First-principles data

r2SCAN gives ordered Sn$_{0.75}$Ge$_{0.25}$Te [R3m, rhombohedral] a large-polaron binding energy for holes of 3 meV and a binding energy E$_{b}$ of the Frohlich electron polaron of 4 meV. r2SCAN predicts that CaMg5S6 [C2/m] has a large-polaron binding energy for holes of 116 meV and a binding energy E$_{b}$ of the Frohlich electron polaron of 75 meV. r2SCAN gives ordered ZnSe$_{0.5}$S$_{0.5}$ [P$\bar{4}$m2, tetragonal] a large-polaron binding energy for holes of 33 meV and a binding energy E$_{b}$ of the Frohlich electron polaron of 17 meV. r2SCAN gives Na$_{3}$AlP$_{2}$ [Ibam, orthorhombic] a large-polaron binding energy for holes of 96 meV and a binding energy E$_{b}$ of the Frohlich electron polaron of 46 meV. r2SCAN gives ordered AlTeI$_{0.5}$Br$_{0.5}$ [Cm, monoclinic] a large-polaron binding energy for holes of 34 meV and a binding energy E$_{b}$ of the Frohlich electron polaron of 27 meV. r2SCAN predicts that MgGaAlTe$_{3}$Se [P1, triclinic] has a large-polaron binding energy for holes of 26 meV and a binding energy E$_{b}$ of the Frohlich electron polaron of 17 meV. r2SCAN gives ordered Hf$_{0.75}$Zr$_{0.25}$O$_{2}$ [P$\bar{1}$, triclinic] a large-polaron binding energy for holes of 282 meV and a binding energy E$_{b}$ of the Frohlich electron polaron of 234 meV. r2SCAN gives cristobalite-like germanium(IV) selenide [I$\bar{4}$2d, tetragonal] a large-polaron binding energy for holes of 18 meV and a binding energy E$_{b}$ of the Frohlich electron polaron of 21 meV. r2SCAN gives Ga2Te5 [I4/m] a large-polaron binding energy for holes of 12 meV and a binding energy E$_{b}$ of the Frohlich electron polaron of 7 meV. r2SCAN gives CaIn2O4 [Fd-3m] a large-polaron binding energy for holes of 292 meV and a binding energy E$_{b}$ of the Frohlich electron polaron of 88 meV. r2SCAN gives Co3InSnS2 [R-3m] a large-polaron binding energy for holes of 8 meV and a binding energy E$_{b}$ of the Frohlich electron polaron of 13 meV. r2SCAN predicts that NaBa$_{3}$NbO$_{6}$ [R$\bar{3}$c, rhombohedral] has a large-polaron binding energy for holes of 407 meV and a binding energy E$_{b}$ of the Frohlich electron polaron of 205 meV. r2SCAN gives aluminium antimonide a large-polaron binding energy for holes of 5 meV and a binding energy E$_{b}$ of the Frohlich electron polaron of 5 meV. r2SCAN predicts that stannic selenite [P2$_{1}$/c, monoclinic] has a large-polaron binding energy for holes of 330 meV and a binding energy E$_{b}$ of the Frohlich electron polaron of 159 meV. r2SCAN predicts that ordered AlSb$_{0.25}$As$_{0.75}$ [P$\bar{4}$3m, cubic] has a large-polaron binding energy for holes of 11 meV and a binding energy E$_{b}$ of the Frohlich electron polaron of 7 meV. r2SCAN gives ordered Cd$_{0.25}$Zn$_{0.75}$Se [P$\bar{4}$3m, cubic] a large-polaron binding energy for holes of 28 meV and a binding energy E$_{b}$ of the Frohlich electron polaron of 11 meV. r2SCAN gives ordered BeSn$_{0.5}$Si$_{0.5}$P$_{2}$ [I$\bar{4}$, tetragonal] a large-polaron binding energy for holes of 8 meV and a binding energy E$_{b}$ of the Frohlich electron polaron of 8 meV. r2SCAN gives tetragonal barium dioxide [I4/mmm, tetragonal] a large-polaron binding energy for holes of 323 meV and a binding energy E$_{b}$ of the Frohlich electron polaron of 137 meV. r2SCAN gives BiSiTe$_{3}$ [P$\bar{3}$1m, trigonal] a large-polaron binding energy for holes of 16 meV and a binding energy E$_{b}$ of the Frohlich electron polaron of 8 meV. r2SCAN gives Mg$_{2}$(BO$_{3}$)F [Pnma, orthorhombic] a large-polaron binding energy for holes of 946 meV and a binding energy E$_{b}$ of the Frohlich electron polaron of 185 meV. r2SCAN predicts that Ag2ZnSnTe4 [I-4] has a large-polaron binding energy for holes of 4 meV and a binding energy E$_{b}$ of the Frohlich electron polaron of 2 meV. r2SCAN gives ordered In$_{0.875}$Al$_{0.125}$Sb [F$\bar{4}$3m, cubic] a large-polaron binding energy for holes of 3 meV and a binding energy E$_{b}$ of the Frohlich electron polaron of 1 meV. r2SCAN gives copper cadmium germanium sulfide [I$\bar{4}$2m, tetragonal] a large-polaron binding energy for holes of 19 meV and a binding energy E$_{b}$ of the Frohlich electron polaron of 8 meV. r2SCAN predicts that IrSbTe [P213] has a large-polaron binding energy for holes of 4 meV and a binding energy E$_{b}$ of the Frohlich electron polaron of 8 meV. r2SCAN predicts that niobium(IV) oxide [P2$_{1}$/c, monoclinic] has a large-polaron binding energy for holes of 88 meV and a binding energy E$_{b}$ of the Frohlich electron polaron of 45 meV. r2SCAN gives ordered Mg$_{0.5}$Zn$_{0.5}$Te$_{0.5}$Se$_{0.5}$ [R3m, rhombohedral] a large-polaron binding energy for holes of 28 meV and a binding energy E$_{b}$ of the Frohlich electron polaron of 14 meV. r2SCAN gives ZnSnAsP [I2$_{1}$2$_{1}$2$_{1}$, orthorhombic] a large-polaron binding energy for holes of 6 meV and a binding energy E$_{b}$ of the Frohlich electron polaron of 2 meV. r2SCAN predicts that Ga$_{4}$GeSb$_{2}$Se [I$\bar{4}$2m, tetragonal] has a large-polaron binding energy for holes of 4 meV and a binding energy E$_{b}$ of the Frohlich electron polaron of 1 meV. r2SCAN predicts that HfGeTe4 [Cmc21] has a large-polaron binding energy for holes of 4 meV and a binding energy E$_{b}$ of the Frohlich electron polaron of 4 meV. r2SCAN predicts that YAB (yttrium aluminium borate) [R32, rhombohedral] has a large-polaron binding energy for holes of 1095 meV and a binding energy E$_{b}$ of the Frohlich electron polaron of 495 meV. r2SCAN predicts that Ge4SeS3 [P-1] has a large-polaron binding energy for holes of 25 meV and a binding energy E$_{b}$ of the Frohlich electron polaron of 16 meV. r2SCAN predicts that double perovskite barium indium tantalate has a large-polaron binding energy for holes of 261 meV and a binding energy E$_{b}$ of the Frohlich electron polaron of 319 meV.